First-principles data

With r²SCAN, we obtain for In3AlGa2P3Sb3 (P31m) a direction-averaged hole mass mh (harmonic mean) of 0.148 mₑ, an isotropic shear modulus μ (Hill approximation) of 33.25 GPa, an isotropic Young's modulus in the Voigt–Reuss–Hill (VRH) scheme of 84.28 GPa, a stiffness matrix element C11 of 109.5 GPa and a stiffness matrix element C12 of 40.53 GPa.
Calculations on K5H4Cl (R-3m) with WC (remark: doubtful) yield a direction-averaged hole mass mh (harmonic mean) of 2.813 mₑ.